First-principles data

According to HSE, YRu₂GeP (I4mm) has a theoretical E_gap of 0.00 eV.